Simulation summary

Compound	Space group	System	Functional	Remark	Result	experiment
PaCu2Ga2 intermetallic	P4/nmm	-	r2SCAN	-	mean atomic volume 16.6 Å³/atom	-
CuGeSiP3	Cm	-	derived from HSE06, and from the study of doping limits (r2SCAN, against HSE06's band edges)	-	energy difference between the n-type and p-type doping limits 1.69 eV	-
In2Se	P-3m1	-	HSE06	-	theoretical VBM–CBM gap 0.00 eV	-
Ho6P5	C2/m	-	r2SCAN	-	mean atomic volume 23.8 Å³/atom	-
praseodymium molybdenum carbide Pr2Mo2C3	P21/c	neutral C monovacancy	r2SCAN	4f moments left out	vacancy-induced Δμ_tot 0.00 μB	-
perovskite SrSnO3	Pnma	-	G0W0 with spin-orbit coupling	-	theoretical VBM–CBM gap 4.09 eV	optical gap = 3.88 eV (orthorhombic, powder, UV-Vis reflectance)
AlB2-type CaSi2	P6/mmm	(10-11) surface	r2SCAN	on (10−11), next to Ca and Si	r2SCAN H2* dissociation barrier 0.73 eV; r2SCAN activation energy for H2 dissociation from the gas phase 0.624 eV; r2SCAN dissociative adsorption energy of H2 (adjacent fragments) -0.26 eV; ETS for H2 dissociation in r2SCAN 0.62 eV	-
CoIn7Ga8Al16O48	C2	-	r2SCANh	-	heat of formation -2.52 eV atom⁻¹	-
beta-SbBr3	-	(010) surface	r2SCAN+rVV10	-	E_surf 0.14 J m-2	-
Sr2MgTeO6	C2/m	-	r2SCAN+rVV10	-	mean atomic volume 12.3 Å³/atom	-
Ag16Hg8Ge7ReO32	P1	-	r2SCAN	-	mean atomic volume 15.3 Å³/atom	-
strontium iridium oxide Sr2Ir3O8	C2/m	-	r2SCAN	-	bulk modulus B0 129 GPa	-
potassium erbium tungsten oxide KErW2O8	C2/c	-	r2SCAN	4f moments left out	magnetic moment per atom 0.00 μB per atom	-
gadolinium lutetium aluminum oxide Gd11LuAl20O48	F222	-	r2SCAN	-	shear modulus of elasticity 109 GPa; Young's modulus (Y) 274 GPa	-
magnesium zinc tungsten oxide Mg18Zn8WO27	R-3m	-	r2SCAN	-	density ρ 5.03 g/cm3; energy relative to competing phases 120 meV atom⁻¹; cohesive energy of the solid 4.77 eV atom⁻¹; DOS at the Fermi level 0.03 per eV per atom	-
1T-PtSe2	-	(0001) surface	r2SCAN+rVV10	-	E_surf 0.20 J m-2	-